Simulation summary

antipolar o-Hf₀.₇₅Zr₀.₂₅O₂ (Pbca) with 12.5% Al cation substitution compensated by 3.12% vacancies on the O sublattice, no applied stress, one SQS realization with cell contents Hf₂₁Zr₇Al₄O₆₂ / PBEsol (remark: not checked against measurements) / ΔE vs. Pca2_1: 0.2 meV per formula unit
non-crystalline HfO₂ carrying 6.7 OH per nm² of surface, N atom (bonded to H, and to O and 2 Hf of the surface) of intact adsorbed NH, coverage = 0.84/nm2 / r2SCAN ΔSCF on r2SCAN+rVV10 geometries (remark: its lab check passed, but had no case like this; one small patch, and a learned potential made the glass; a bond of the surface opens) / binding energy Eb of the nitrogen 1s level with respect to the vacuum level of the surface without adsorbates (calibrated to one measured line): 403.38 eV
Ir in No. 225, randomly distributed substitutional As on Ir sites, defect-to-lattice-site ratio 2.9:100 / LDA on PBEsol geometries / electronic density of states at the Fermi energy, N(EF): 0.91 states/(eV atom)
near-interface oxygen vacancy in a-La₂O₃/a-SiO₂, 1.2 Å into the amorphous SiO2 from interface 1, total charge 0, reaction: Si-Si + a free H atom → Si• + H-Si, or a bridge of H / RPBE + transition-state theory with a kT/h prefactor (remark: one path at one site in one model; may include a change elsewhere in the stack; not checked against measurements) / zero-point-corrected log10 of the reverse reaction rate in s⁻¹ at 125 °C: 1.5 / zero-point-corrected log10 of the reverse reaction rate in s⁻¹ at 400 °C: 6.4
short-circuited Mo(110)/wurtzite Al₀.₆₇Sc₀.₃₃N(0001)/Mo(110) capacitor, 8 cation planes thick, ordered alloy with zigzag chains of the rarer cation, bcc Mo strained to fit the film, single domain, with In in place of all the outermost cations at its top interface, polarized away from the top interface / r2SCAN+rVV10 (remark: not checked against measurements; an interface reacted) / out-of-plane E-field in the film (negative if depolarizing): -0.7 MV/cm
c-SrTiO₃:Nb (Pm-3m) with Nb_Ti on 12.5% of Ti sites, 2.1×10²¹ cm⁻³, neutral dopants arranged periodically, fixed undoped r2SCAN cell, without spin-orbit interaction / LAK on r2SCAN geometries (remark: not checked against measurements; forms that distort the whole host were lower) / zone-folding-corrected Fermi velocity ratio vF(doped)/vF(undoped band): 1.05 / spectral weight of the unfolded band at the Fermi surface: 97 % / Nb contribution to the band at the Fermi level: 11 % / percentage contribution of the replaced atom to the undoped band at the Fermi level: 12 %
low-density amorphous InGaZnO₄ (4.75 g/cm³) containing one interstitial O₂ molecule, mean across sites adjacent to voids / HSE06 (remark: a learned potential made the glass; not checked against measurements, and a related check on crystals missed) / effective electron–electron correlation energy U: 0.50 eV
amorphous In-Zn mixed oxide with a molar In-to-Zn ratio of 1:2, O atom (bonded to 2 In and 1 Zn at 2.02 to 2.18 Å), undefected host, quenched structure no. 5 / r2SCAN (remark: such values missed their lab check; a learned potential made the glass) / NQCC C_Q for ¹⁷O: 1.86 MHz / asymmetry ηQ of the quadrupole coupling tensor: 0.83